CdBi2S4 (C2/m) / optB88-vdW / computed energy band gap 1.4 eV
Mg2RhAl (P63/mmc) / TPSS / atomic volume 18 Å³/atom
WMoS3Se, nanosheet, +2% in-plane uniaxial strain perpendicular to the shortest lattice vector, other dimensions fixed / HSE06 (remark: doubtful) / hole effective mass (harmonic mean over directions) 2.220 m_0
Au4Sn2BiSb (F222) / PBEsol / atomic volume 23 Å³/atom
Sr2ZrTiO6 (C2/m) / PBEsol (remark: without LO-TO splitting) / ω_max(Γ) 805 cm^-1
Cs3SO4Br (P-43m) / SevenNet-l3i5 (machine-learned potential) / lowest q = 0 optical phonon frequency ν_opt (minus sign if imaginary) -60.03 cm^-1
InVO4-V, +0.8% (001) biaxial strain / HSE06 / computed minimum direct energy gap 3.026 eV
Ca2CN2H2 (P-3m1), in the Sr2CN2H2 lattice / PBEsol / hole effective mass (harmonic mean over directions) 1.421 m_0 / G_Hill 19.75 GPa / VRH Young's modulus 46.57 GPa / elastic stiffness c11 46.99 GPa / elastic stiffness c12 9.03 GPa
CsCl-type NiMn, -0.5% (001) biaxial strain / HSE06 / density of states within about 0.2 eV of the Fermi energy 0.124 states/eV per atom / spin polarization near the Fermi level 99.99 % / maximum local spin moment 3.990 μB
In4AlP4As (R3m) / BLYP / computed minimum direct energy gap 0.598 eV
NaNbI5Cl (P1) / M05-2X / computed minimum direct energy gap 3.695 eV
C3H2F6O4S2 (P2_1), at a pressure of 2 GPa / HSE06+D3 / computed energy band gap 7.2 eV
GaSb4P2As3 (R3m) / SCAN / density of states within about 0.2 eV of the Fermi energy 0.128 states/eV per atom
Ba4SbTe2Cl (I4/mmm) / vdW-DF-cx / G_Hill 18.18 GPa / VRH Young's modulus 45.88 GPa / elastic stiffness c11 85.25 GPa / elastic stiffness c12 7.89 GPa / elastic stiffness c13 8.16 GPa
Nb3RuMo4 (P4/mmm) / PBEsol / lowest q = 0 optical phonon frequency ν_opt (minus sign if imaginary) 67.98 cm^-1
MAX-phase Ta2GaC, (0001) plane strained biaxially by +2%, remaining dimensions unchanged / r2SCAN / computed energy band gap 0.0 eV
orthorhombic AgCNS (Pnnm), uniaxial strain ε = +1% along [001] / HSE06 / computed minimum direct energy gap 3.587 eV
CuZrPO5 (C2/c) / DD-RSH-CAM / computed minimum direct energy gap 5.621 eV
Pb2Hg2Se3Te (P3m1) / HSE06 / computed energy band gap 0.4 eV
FeTeMoO6 (P2_12_12) / r2SCAN (remark: not the ground state) / net spin moment 0.4 μ_B/atom
ScLaAl2O6 (P-3m1) / PBEsol / formation energy from the elements -3.2 eV per atom
La2NiAl4Ge2 (I4/mmm) / HSE06 / density of states within about 0.2 eV of the Fermi energy 0.344 states/eV per atom
Mn2FePtPd2 (P4mm) / r²SCAN+rVV10 (remark: not the ground state) / net spin moment 2.1 μ_B/atom
LaCoPbN (P4/nmm) / N12 / net spin moment 0.1 μ_B/atom